Computed values

Within DD-PBE0 on HSE06 geometries, the vacancy–Si complex (VGa–SiGa) in gallium(III) nitride (GaN) (charge -1, spin 1/2, about C1 symmetry, nucleus: Ga with 4 N at 1.92 to 1.95 Å, 1.93 Å from the atom with the most spin) (remark: the isotropic part lacks core polarization) is found to have a Fermi contact term for ⁶⁹Ga of -91.8 MHz and a ⁶⁹Ga anisotropic hyperfine parameter b (A∥ = a + 2b) of 3.29 MHz.